- aqueous oxidation of the Si-H bond of Si(OH)3-H by peracetic acid with HF, 3 further explicit waters, etchant at 1 mol/L, its parts already together, multistep oxidation: LC-ωPBE-D3(BJ)/SMD//B3LYP-D4 (remark: this method missed its lab check) activation free energy at 25 °C (largest rise from the reactants or any earlier minimum) 119.0 kJ/mol, base-10 logarithm of the per-bond Eyring rate in s⁻¹ at 25 °C and a pre-associated etchant concentration of 1 mol L⁻¹ -8.1
- amorphous In-Zn oxide (In:Zn = 1:3), H atom (neighbours Zn at 1.55 Å (which has 3 O), Zn at 1.74 Å (3 O); nearest O at 2.37 and 2.41 Å) at an O vacancy with one H 3.5 Å away (charge -1; as H on metal; the missing O was bonded to 1 In and 3 Zn; the metals nearest to the vacant site are Zn at 1.5 Å, Zn at 2.0 Å, Zn at 2.1 Å, In at 2.1 Å and In at 3.5 Å): HSE06 on r2SCAN geometries (remark: such values missed their lab check, which had only other elements; a learned potential made the glass; it may ionize in a larger cell; metals trap two of the electrons, and in HSE06 such forms are almost never as stable as charge +1) ²H C_Q 0.066 MHz, electric field gradient asymmetry parameter 0.50
- A-La2O3, vacant O site neighboring Hf at the La position (Va(O)–Hf(La)), charge -2, spin 3/2, on the O site with 4 La at a mean 2.39 Å, about C3v symmetry: DD-PBE0 on HSE06 geometries (remark: the ground state is unsure) spin population summed over all Hf atoms 0.23 electrons, spin population summed over all La atoms 1.82 electrons, spin population summed over all O atoms 0.95 electrons
- ZrHfO4 in Pc, Ta at the Hf position neighboring F at the O position (Ta(Hf)–F(O)), polar orthorhombic phase, Hf and Zr in alternate (001) planes, charge -1, spin 1/2, on the O site with 2 Hf and 2 Zr at a mean 2.19 Å, about C1 symmetry, nucleus: Zr with 7 O at 2.04 to 2.31 Å, 3.17 Å from the atom with the most spin: DFT-HSE06 (remark: hardly checked against measurements for such a metal; this charge is never the stable one; the isotropic part lacks core polarization) axial hyperfine parameter b of ⁹¹Zr (defined by A∥ = a + 2b) -4.39 MHz
- the first transition state in the aqueous oxidation of the Si-P bond of SiH2(OH)-PH2 (a cluster model of phosphorus-doped silicon) by H2O2 with F⁻, 3 further explicit waters, etchant at 1 mol/L, its parts already together, multistep oxidation; at this point: Si-O forms and H transfer: B3LYP-D4/C-PCM Si–P distance to the leaving group 2.280 Å, imag. freq. (abs. value) 73 1/cm, length of the partially formed Si-O bond 2.021 Å, angle between the incoming and leaving groups at the reaction center 90 °
- wurtzite GaN in P63mc, Ca on Ga's site next to Ge on Ga's site, in its lowest form at each charge: HSEsol (remark: not checked against measurements) P_min (q = 0), lowest principal value of the elastic dipole tensor Pij (P > 0 for expansion) 10.6 eV, middle principal value of the elastic dipole tensor Pij at q = 0 (positive = expands the crystal) 13.1 eV, highest principal component of the elastic dipole tensor, P_max (charge state 0, positive for expansion of the host) 13.4 eV
- bixbyite In2O3 in Ia-3, Cd on In's site, on the In site with 6 O neighbours at a mean 2.19 Å, net spin 2 μB at charge +1 and 1 μB at charge 0: DD-r2SCAN (remark: the same atoms are lower as another defect; the host also self-traps holes; such values missed their lab check) Eem for hole capture at q = 0 (vertical, if radiative) 0.20 eV, vertical hole photoionization energy of the defect in charge state +1 2.00 eV
- amorphous In-Ga mixed oxide with a molar In-to-Ga ratio of 1:5, H atom (neighbours In at 1.80 Å (which has 4 O), In at 2.33 Å (5 O); nearest O at 2.49 and 2.53 Å) at an O vacancy holding one H (charge 0; as H on metal; the missing O was bonded to 1 In and 2 Ga; nearest metals Ga at 1.7 Å, In at 1.9 Å, Ga at 2.3 Å, Ga at 3.3 Å and In at 3.4 Å): DFT-r2SCAN (remark: a learned potential made the glass; this form is never the stable one in HSE06) s-orbital spin population in the atom's PAW sphere 0.072 electrons